Simulation summary

At the PBEsol ΔSCF on r2SCAN+rVV10 geometries level, a surface Hf atom (bonded to 7 O; 2.0 Å below the adsorbate-free surface's top heavy atom) beside reacted HCl (split into Cl (on Hf) and H (on O)) on hydroxylated monoclinic HfO2(-111), with 2.3 terminal OH, 2.3 bridging OH and 2.3 H2O per nm² (coverage 0.76 per nm²) (remark: its lab check passed, but had no case like this; other products may be lower; less sure for a transition metal in a compound) shows a Hf 4f7/2 core-level shift with respect to the substrate line of 0.24 eV.